| Crystal | Space group | Functional | Result | experiment |
|---|---|---|---|---|
| K2PbHgF6 | P4mm | r²SCAN | hole effective mass in the ab plane 1.4 mₑ; m_h* along c 0.56 mₑ | - |
| indium oxide hydroxide | P213 | r2SCAN + SOC | r²SCAN energy gap with spin-orbit interaction 2.37 eV | InO(OH) (phase not stated): band gap 3.7 eV |
| SrAuCd | Pnma | r²SCAN | K_0 51 GPa | - |
| Ta5Nb2V | Pbam | r²SCAN | shortest Ta–V bond length 2.79 Å; shortest Nb–V bond length 2.83 Å; shortest Ta–Nb bond length 2.83 Å | - |
| La6Ru2Ag | C2/m | r²SCAN | average Bader charge of La 0.82 e; average Bader charge of Ru -1.61 e; average Bader charge of Ag -1.70 e | - |
| Na3Fe(BO3)(PO4) | P21/m | r2SCAN+U | average volume per atom 11.6 Å³ per atom | - |
| HfZrRuIr | F-43m | r²SCAN | average Bader volume of Hf 12.9 Å³; average Bader volume of Zr 12.6 Å³; average Bader volume of Ru 20.4 Å³; average Bader volume of Ir 23.8 Å³ | - |
| YRh4ZnAl2 | P4/mmm | r²SCAN | ħω_p (intraband, unscreened) 3.82 eV; energy of the lowest-lying plasmon 16.50 eV; solar absorptivity of the opaque material 47 %; fraction of daylight transmitted by a 10-nm-thick film 24 %; spectral width of the indefinite-permittivity range 0.00 eV; mean imaginary part of the interband dielectric function from 800 to 2500 nm 26 | - |